First-principles data

Formula, Symmetry, System, Method, Remark, Substitutional energy [eV]
ordered Cd0.5Hg0.5S0.5Se0.5, Pm, "substitutional Sb on the Cd site (site 1 of 2), 1 in 8", PBEsol, doubtful: it includes the strain energy of another functional's geometry, 2.2
HfNbRh6, P-6m2, "Ru substituting for Rh (site 2 of 2), 1 in 18", r2SCAN+SOC, -, 0.7
rock-salt TaC, Fm-3m, "Rh substituting for Ta, 1 in 16", PET-OMAD-S (machine-learned potential), -, 3.8
CuSn2S4, I41/amd, "substitutional Zn on the Cu site, 1 in 4", OFR2, doubtful: it includes the strain energy of another functional's geometry, -0.2
Al2Ge2O7, P21/m, "substitutional Sb on the Ge site (site 1 of 2), 1 in 8", MACE-MPA-0 (machine-learned potential), -, 1.8
HfTiSe3Te, P3m1, "Sb substituting for Te, 1 in 4", rVV10, -, 1.1
ordered Mg2.5Zn0.5N2, Pmmn, "substitutional As on the N site (6-fold site), 1 in 16", PBEsol, -, 1.6
Ca2Pd3Zn, R-3m, "substitutional Sr on the Ca site, 1 in 8", LDA, doubtful: it includes the strain energy of another functional's geometry, 0.3
LaInAl, P31m, "substitutional Ge on the In site, 1 in 9", PBEsol, -, 0.0
Cs5Nb2S4Cl9, Immm, "substitutional vanadium on the Nb site, 1 in 4", PBEsol, -, 1.2
Ti6MoFe, I4/mmm, "substitutional W on the Mo site, 1 in 4", PBEsol, -, 0.4
rocksalt indium phosphide, -, "substitutional Mg on the In site, 1 in 16", optB88-vdW, doubtful: it includes the strain energy of another functional's geometry, -0.8
Sr3Ag3Zn8, C2/m, "substitutional Ga on the Zn site (5-fold site), 1 in 16", r2SCAN+D4, doubtful: it includes the strain energy of another functional's geometry, -0.4
Fe4Al3B2, P4/mmm, "substitutional Zn on the Al site (next to 2 Al, 4 B and 8 Fe), 1 in 12", r2SCAN+rVV10, -, 1.6
cubic strontium disilicide, -, "substitutional Ge on the Si site, 1 in 16", r²SCAN, -, -0.1
AgZn2Ga, P4/mmm, "substitutional Al on the Zn site, 1 in 16", PET-OMat-S (machine-learned potential), -, 0.1
ScTiCu4Al2, P4/mmm, "Si substituting for Al (14-fold site), 1 in 8", rMS-RPBEl, doubtful: it includes the strain energy of another functional's geometry, 0.5
β-diniobium carbide, -, "substitutional B on the C site (site 2 of 2), 1 in 9", optPBE-vdW, -, 0.9
Ta4NbC4, I4/m, "S substituting for C, 1 in 16", r²SCAN, -, 1.7
Sb4SeTe5, R3m, "As substituting for Se, 1 in 4", r2SCAN+D4, doubtful: it includes the strain energy of another functional's geometry, 0.8
ordered Cs2Cd0.5Zn0.5Pb, C2/m, "substitutional Au on the Cd site, 1 in 4", BEEF-vdW, doubtful: it includes the strain energy of another functional's geometry, -0.1
A15 Mo3Ge, Pm-3n, "Ta substituting for Mo, 1 in 24", BLYP, doubtful: it includes the strain energy of another functional's geometry, -0.3
ordered Mg0.5Cd0.25Hg0.25Te, I-4, "substitutional Bi on the Te site, 1 in 16", r²SCAN, doubtful: it includes the strain energy of another functional's geometry, 2.2
ZnInAsSe, R3m, "substitutional Cd on the Zn site, 1 in 7", PBEsol, -, 0.0
HfFePtAl, F-43m, "substitutional In on the Al site, 1 in 8", vdW-DF2, doubtful: it includes the strain energy of another functional's geometry, 1.5
Ba2IrO4, I4/mmm, "F substituting for O (next to 1 Ir), 1 in 20", r2SCAN+D3(BJ), -, -1.6
MgTaPd6, P4/mmm, "substitutional Cu on the Mg site, 1 in 4", r²SCAN, -, 1.8
6R-TaSe2, R3m, "P substituting for Se (site 1 of 4), 1 in 16", HSE06+D3(BJ), -, 0.9
LaPdAs, P63/mmc, "substitutional Ge on the As site, 1 in 8", BEEF-vdW, doubtful: it includes the strain energy of another functional's geometry, 0.9
L10 VIr, P4/mmm, "Ru substituting for V, 1 in 16", SevenNet-0 (machine-learned potential), -, 0.5
Sr3Au4Cu2, C2/m, "substitutional Mn on the Cu site, 1 in 6", PBEsol, -, 1.2
Rb2PbZnF6, Fm-3m, "Br substituting for F, 1 in 24", SevenNet-0+D3(BJ) (machine-learned potential), -, 2.5